{"formula": "rhombohedral ordered HgSe0.4Te0.6", "sg": "R3m, no. 160", "case": "-0.75% uniaxial deformation along [1-100]", "xc": "Stillinger-Weber (force field)", "remark": "without LO-TO splitting", "highest zone-center phonon frequency [cm-1]": 207}
{"formula": "orthorhombic Nb2WSi6", "sg": "C222, no. 21", "xc": "DFT-r2SCAN", "volume [Å³/atom]": 14.1}
{"formula": "cubic Co3Ni", "sg": "Pm-3m, no. 221", "case": "at 3 GPa", "xc": "PET-OMat-S (machine-learned potential)", "lowest optical phonon at the zone centre (negative if imaginary) [cm⁻¹]": 183.9}
{"formula": "monoclinic HgMgZnS3", "sg": "Cm, no. 8", "xc": "r2SCAN+D4", "hole mass (harmonic mean over directions) [m_e]": 0.471, "energy of mixing from HgZn2S3 and HgMg2S3 in the R3m structure [meV/atom]": 6.308}
{"formula": "cubic Co2GaGe", "sg": "Fm-3m, no. 225", "case": "ε_biax = +4.5% in the (001) plane", "xc": "DFT-r2SCAN", "net magnetic moment [μB/atom]": 0.38}
{"formula": "tetragonal LaLuV2O8", "sg": "I-4m2, no. 119", "case": "ε_biax = +1% in the (001) plane", "xc": "PET-MAD-S 1.6 (machine-learned potential)", "volume [Å³/atom]": 14.2}
{"formula": "orthorhombic HfNi5", "sg": "Cmmm, no. 65", "case": "ε_biax = -3% in the (100) plane", "xc": "DFT-r2SCAN", "volume [Å³/atom]": 11.6}
{"formula": "tetragonal Hg2Cd2Se3Te", "sg": "P-4m2, no. 115", "xc": "WC", "formation energy [eV/atom]": -0.37}